DFT (r2SCAN) predicts that CrB-type scandium monosilicide (at a pressure of 5 GPa) has a mean density of states in a window of roughly ±0.2 eV centred on EF of 0.468 states/eV per atom and a mean Fermi velocity ⟨vF⟩ of 4.728 10⁵ m/s.

WC gives Ag₅Al (#123) a mean density of states in a window of roughly ±0.2 eV centred on EF of 0.292 states/eV per atom.

DFT (r2SCAN) predicts that MgAg2SiSe4 (I-42m) has a mean density of states in a window of roughly ±0.2 eV centred on EF of 0.013 states/eV per atom.

DFT (LDA) predicts that CdO₂Zn (#123) (+3.6% strain applied along the [001] axis) has a mean density of states in a window of roughly ±0.2 eV centred on EF of 0.072 states/eV per atom.

DFT (PBEsol) predicts that TiRhSn (P63/mmc) has a mean density of states in a window of roughly ±0.2 eV centred on EF of 0.687 states/eV per atom, a shear modulus (VRH average) of 51.36 GPa, a Hill-averaged Young's modulus of 139.9 GPa, a C11 of 281.5 GPa, a C12 of 163.3 GPa and a C13 of 94.87 GPa.

DFT (PBEsol) gives C11b molybdenum digermanide (-0.8% strain applied along the [001] axis) a mean density of states in a window of roughly ±0.2 eV centred on EF of 0.212 states/eV per atom, a mean Fermi velocity ⟨vF⟩ of 4.038 10⁵ m/s, a strain energy Es of 0.979 meV per atom and a stress along the uniaxial loading direction (positive for tension) of -2.719 GPa.

hybrid DFT (HSE06) gives Ag₅Sr (#216) (at a pressure of 1.5 GPa) a mean density of states in a window of roughly ±0.2 eV centred on EF of 0.402 states/eV per atom.

HISS gives AgTi₂V (#131) a mean density of states in a window of roughly ±0.2 eV centred on EF of 0.613 states/eV per atom.

LAK gives Ir4NiSi2 (R-3m) (+3% biaxial strain in the (0001) plane) a mean density of states in a window of roughly ±0.2 eV centred on EF of 0.590 states/eV per atom.

hybrid DFT (HSE06) predicts that AlTi₂ (#194) (at the lattice parameters of Ti₂Sn) has a mean density of states in a window of roughly ±0.2 eV centred on EF of 0.679 states/eV per atom.

DFT (r2SCAN) gives CuLaN (#129) a mean density of states in a window of roughly ±0.2 eV centred on EF of 0.327 states/eV per atom, a polarization-averaged intraband plasma energy of 3.772 eV, a ħω_p,ab of 2.981 eV, a c-axis Drude plasma frequency of 4.990 eV, a product of resistivity and electron mean free path, averaged over directions of 20.14 10⁻¹⁶ Ω m² and a ρλ perpendicular to the c-axis of 33.96 10⁻¹⁶ Ω m².

hybrid DFT (HSE06) gives TaInS2 (P-6m2) (+2.4% uniaxial strain along [0001], other dimensions held) a mean density of states in a window of roughly ±0.2 eV centred on EF of 0.351 states/eV per atom and a mean Fermi velocity ⟨vF⟩ of 5.495 10⁵ m/s.

hybrid DFT (HSE06) predicts that N₂ScV (#166) (at the lattice parameters of ScTiN₂) has a mean density of states in a window of roughly ±0.2 eV centred on EF of 0.340 states/eV per atom and a mean Fermi velocity ⟨vF⟩ of 4.403 10⁵ m/s.

hybrid DFT (HSE06) predicts that AgCuRhTa (#216) has a mean density of states in a window of roughly ±0.2 eV centred on EF of 0.756 states/eV per atom and a mean Fermi velocity ⟨vF⟩ of 3.411 10⁵ m/s.

vdW-DF3-opt1 predicts that GePd₅ (#12) has a mean density of states in a window of roughly ±0.2 eV centred on EF of 0.625 states/eV per atom.

r²SCAN+rVV10 gives Cl₂Fe₂OS₂Sr₂ (#139) (-1% strain applied along the [001] axis) a mean density of states in a window of roughly ±0.2 eV centred on EF of 0.337 states/eV per atom, a spin polarisation near the Fermi level of -98.86 % and a maximum site-projected spin moment of 3.573 μ_B.